First-principles data

[DFT (r2SCAN)] Y2Pt3Cu (P63/mmc, #194): crystallographic density D_x = 12.66 g/cm³, E_hull (compound itself excluded from the hull) = 24 meV/atom, cohesive energy = 5.90 eV/atom, D(E_F) = 0.39 per eV per atom
[hybrid DFT (HSE06)] tetragonal Ru2Si3 (P-4c2, #116): calculated direct band gap = 0.87 eV, calculated band gap including spin-orbit coupling = 0.86 eV; vs measured: band gap = 0.44 eV (high-temperature, thermal gap), band gap = 0.44 eV (tetragonal (high-temperature), high-temperature phase, from resistivity, resistivity vs temperature)
[an optimally tuned hybrid (PBE-based, with a spin-orbit correction)] Ca2HfO4 (P42/ncm, #138): calculated optimally tuned hybrid-functional separation between the lowest direct gap and the fundamental gap = 0.00 eV
[DFT (r2SCAN)] Li3Cu3Ga2 (R3m): bulk resistivity at room temperature = 8.1 micro-ohm cm
[DD-RSH-CAM with spin-orbit coupling] Na5AsS4Br2 (Amm2, #38): calculated energy gap = 4.82 eV
[DFT (r2SCAN)] CoRuS4 (P21/c, #14): magnetic moment = 0.17 μB/atom
[hybrid DFT (HSE06)] baryte (BaSO4): calculated energy gap = 8.12 eV
[Boltzmann equation in r2SCAN+U] Sr2FeTaO6 (P21/c, #14) (remark: without scattering by spins): ratio of maximum to minimum directional lattice thermal conductivity at 300 K from the Boltzmann transport equation with r2SCAN+U = 1.28, κ_lat along the lowest-conductivity axis (T = 300 K, BTE, r²SCAN+U) = 2.83 W/(m·K), average lattice thermal conductivity at 300 K (r2SCAN+U) = 3.28 W/(m·K)